First-principles data

We ran SCAN on ordered NaTa₀.₅Nb₀.₅O₃ (R3, rhombohedral) (remark: doubtful) and found that its hole mass (harmonic mean over directions) is 4.330 m_e.
We ran DFT-LDA on hafnium tetrachloride (P2/c, monoclinic) (remark: doubtful) and found that its hole mass (harmonic mean over directions) is 1.129 m_e.
We ran r2SCAN+D4 on normal spinel magnesium indium oxide and found that its hole mass (harmonic mean over directions) is 1.420 m_e.
We ran optB88-vdW on a sheet of WS2 (P63/mmc) (1 layer) (remark: doubtful) and found that its hole mass (harmonic mean over directions) is 0.424 m_e.
We ran r²SCAN on ordered SnSe₁.₇₅S₀.₂₅ (P1, triclinic) and found that its hole mass (harmonic mean over directions) is 0.521 m_e and its energy of mixing from SnS2 and SnSe2 in the I-42d structure is 1.212 meV/atom.
We ran GGA-PBEsol on CuGaSeTe (Cc, monoclinic) (remark: doubtful: the gap is so narrow that the bands may be inverted) and found that its hole mass (harmonic mean over directions) is 0.087 m_e.
When a 2D sheet of molybdenum trioxide-II (P2₁/m, monoclinic) (3L) is calculated with r2SCAN+rVV10, the hole mass (harmonic mean over directions) is 1.155 m_e.
We ran r2SCAN+D3(BJ)-ATM on ordered Mg₂Sn₀.₅Si₀.₅O₄ (F-43m, cubic) (remark: doubtful) and found that its hole mass (harmonic mean over directions) is 3.517 m_e.
When Ta₄Fe₄Bi₃Sb (P-43m, cubic) is calculated with r²SCAN, the hole mass (harmonic mean over directions) is 0.927 m_e and the energy of mixing from TaFeSb and TaFeBi in the F-43m structure is 3.919 meV/atom.
When ordered Hf₀.₅Ti₀.₅NiSn (Pmn2₁, orthorhombic) is calculated with WC, the hole mass (harmonic mean over directions) is 0.763 m_e.
We ran GGA-PBEsol on ordered Cs₁.₅K₀.₅PdCl₄ (Fmmm, orthorhombic) (remark: doubtful) and found that its hole mass (harmonic mean over directions) is 4.098 m_e.
We ran optB88-vdW on Zr₂SnPtS₈ (C2/m, monoclinic) and found that its hole mass (harmonic mean over directions) is 0.558 m_e.
When Li2AgSb (Cmcm) is calculated with GGA-PBE (remark: doubtful: the gap is so narrow that the bands may be inverted), the hole mass (harmonic mean over directions) is 0.141 m_e.
When InGaAlP3 (P3m1) is calculated with GGA-PBE, the hole mass (harmonic mean over directions) is 0.235 m_e, the shear modulus (Hill average) is 41.52 GPa, the Young's modulus (Hill average) is 104.4 GPa, the elastic constant C11 is 132.3 GPa and the elastic constant C12 is 43.02 GPa.
When In₂AlPSb₂ (Cm, monoclinic) is calculated with GGA-PBEsol (remark: doubtful: the gap is so narrow that the bands may be inverted), the hole mass (harmonic mean over directions) is 0.071 m_e.
When Mg₂CdZn₃O₆ (P31m, trigonal) is calculated with GGA-PBEsol, the hole mass (harmonic mean over directions) is 0.630 m_e, the shear modulus (Hill average) is 37.33 GPa, the Young's modulus (Hill average) is 102.0 GPa, the highest zone-centre vibration of the computed cell is 583.6 cm⁻¹, the energy of mixing from CdZnO2 and MgZnO2 in the P3m1 structure is -9.868 meV/atom and the Poisson's ratio (Hill average) is 0.367.